Relaxed structures from a DFT study of the reaction Si3H8* → SiH3SiHSiH3* + H* on Ni-terminated δ-Ni2Si(100) (axes b < a < c) precovered with 2.9 CH2CHCH2 per nm²

They can include metastable forms and reference structures, such as a clean host or a free molecule. Learned potentials proposed many of the starting structures, and made any amorphous part.

A slab (C9H15Ni48Si24), relaxed in rev-vdW-DF2 with the first 32 atoms held:
96
Lattice="10.2355 0 0 -0.551 10.2207 0 0 0 25" pbc="T T F"
Ni 0.311 1.679 6
Ni 7.85 4.234 6
Ni 5.154 6.789 6
Ni 2.457 9.344 6
Ni 4.737 0.949 6.646
Ni 2.041 3.504 6.646
Ni 9.58 6.059 6.646
Ni 6.883 8.614 6.646
Si 9.008 0.055 6.872
Si 6.311 2.61 6.872
Si 3.615 5.165 6.872
Si 0.918 7.72 6.872
Si 2.542 1.332 7.232
Si -0.155 3.887 7.232
Si 7.384 6.443 7.232
Si 4.687 8.998 7.232
Ni 8.507 2.226 7.459
Ni 5.81 4.782 7.459
Ni 3.114 7.337 7.459
Ni 0.417 9.892 7.459
Ni 6.777 0.401 8.104
Ni 4.081 2.956 8.104
Ni 1.384 5.511 8.104
Ni 8.923 8.067 8.104
Ni 0.762 2.154 8.508
Ni 8.3 4.709 8.508
Ni 5.604 7.264 8.508
Ni 2.907 9.819 8.508
Ni 9.268 0.329 9.154
Ni 6.571 2.884 9.154
Ni 3.874 5.439 9.154
Ni 1.178 7.994 9.154
Si 2.305 3.758 9.34
Si 9.827 6.335 9.334
Si 7.139 8.888 9.341
Si 4.988 1.219 9.362
Si 3.359 7.584 9.742
Si 8.737 2.48 9.789
Si 6.056 5.032 9.765
Si 0.646 10.137 9.795
Ni 0.102 4.157 9.909
Ni 4.926 9.252 9.921
Ni 2.763 1.557 9.984
Ni 7.62 6.701 9.961
Ni 7.186 0.853 10.53
Ni 4.491 3.357 10.486
Ni 1.843 5.982 10.613
Ni 9.323 8.546 10.595
Ni 0.363 1.769 11.017
Ni 7.942 4.303 11.042
Ni 2.524 9.319 11.02
Ni 5.139 6.841 11.051
Ni 4.7 0.93 11.613
Ni 2.018 3.517 11.588
Ni 9.559 6.064 11.575
Ni 6.871 8.561 11.576
Si 0.88 7.694 12.002
Ni 5.798 4.712 12.087
Si 3.591 5.147 12.07
Ni 8.504 2.216 12.229
Si 4.688 8.987 12.248
Ni 0.417 9.914 12.217
Si 8.385 10.219 12.167
Si 6.276 2.52 12.323
Si -0.148 3.905 12.261
Si 2.55 1.383 12.385
Si 7.344 6.408 12.359
Ni 3.091 7.336 12.519
Ni 4.099 3.014 12.835
Ni 6.766 0.356 12.883
Ni 1.378 5.521 13.013
Ni 8.987 8.088 12.981
C 1.942 0.586 14.121
H 0.669 9.937 14.067
C 7.213 6.349 14.324
H 2.896 0.156 14.467
C 3.126 7.17 14.534
H 6.308 6.909 14.604
H 7.154 5.314 14.691
C 8.474 7.041 14.722
C 1.84 6.563 14.822
H 4 6.55 14.773
H 9.555 1.202 14.862
H 9.327 6.389 14.922
H 3.231 8.204 14.883
C 1.402 1.617 15.034
C 1.596 5.191 15.006
H 1.016 7.263 14.998
C 8.582 8.402 14.993
H 2.439 4.508 15.131
H 7.683 9.018 15.085
C 0.104 1.82 15.306
H 2.152 2.274 15.489
H 0.654 4.863 15.451
H 9.477 8.797 15.481
H 10.018 2.61 15.986
